Computed values

DFT (PBEsol) run on TaNbCN (Pmm2) finished: electronic DOS in a window of about ±0.2 eV centered on the Fermi energy = 0.522 states/eV per atom, avg. Fermi velocity v_F = 3.836 10⁵ m/s
DFT (PBEsol) run on Pb3C2Ge (P3m1), +4.5% uniaxial strain along [0001], other dimensions held finished: electronic DOS in a window of about ±0.2 eV centered on the Fermi energy = 0.297 states/eV per atom, E(ε) − E(0) = 12.63 meV/atom, uniaxial normal stress (compression negative) = 3.907 GPa
r2SCAN meta-GGA run on anti-NiAs-type NbN finished: electronic DOS in a window of about ±0.2 eV centered on the Fermi energy = 0.174 states/eV per atom, avg. Fermi velocity v_F = 4.594 10⁵ m/s
DFT (PBE) run on K2AgCoF6 (Fm-3m), under biaxial strain of +0.5% in the (001) plane (remark: doubtful: the cell may not be fully relaxed) finished: electronic DOS in a window of about ±0.2 eV centered on the Fermi energy = 0.992 states/eV per atom, spin polarisation in the vicinity of the Fermi level = -69.51 %, highest spin moment of any atom = 2.686 μ_B, E(ε) − E(0) = 0.054 meV/atom, average in-plane stress (tensile positive) = 0.309 GPa
DFT (PBEsol) run on V3InN4 (Pm-3m) (remark: not the ground state) finished: electronic DOS in a window of about ±0.2 eV centered on the Fermi energy = 0.776 states/eV per atom, spin polarisation in the vicinity of the Fermi level = 60.86 %, highest spin moment of any atom = 0.959 μ_B
vdW-DF-C09 run on C15 ScFe2 finished: electronic DOS in a window of about ±0.2 eV centered on the Fermi energy = 0.711 states/eV per atom, spin polarisation in the vicinity of the Fermi level = 16.59 %, highest spin moment of any atom = 1.493 μ_B
LAK run on TaTi2VSi4 (Pmm2) finished: electronic DOS in a window of about ±0.2 eV centered on the Fermi energy = 0.490 states/eV per atom
WC run on Fe7Pd (Im-3m) finished: electronic DOS in a window of about ±0.2 eV centered on the Fermi energy = 1.054 states/eV per atom, spin polarisation in the vicinity of the Fermi level = 3.98 %, highest spin moment of any atom = 2.456 μ_B
DFT (PBEsol) run on Mn2CoNiP2 (R3m), at 6 GPa finished: electronic DOS in a window of about ±0.2 eV centered on the Fermi energy = 0.350 states/eV per atom, spin polarisation in the vicinity of the Fermi level = 99.91 %, highest spin moment of any atom = 3.212 μ_B
r2SCAN meta-GGA run on CoIr2NiSi4 (Pm), under 12 GPa pressure finished: electronic DOS in a window of about ±0.2 eV centered on the Fermi energy = 0.379 states/eV per atom
SCAN run on Cu2AuGa (Fm-3m) finished: electronic DOS in a window of about ±0.2 eV centered on the Fermi energy = 0.258 states/eV per atom, avg. Fermi velocity v_F = 12.43 10⁵ m/s
DFT-LDA run on VReS4 (P-6m2), under 6 GPa pressure finished: electronic DOS in a window of about ±0.2 eV centered on the Fermi energy = 0.618 states/eV per atom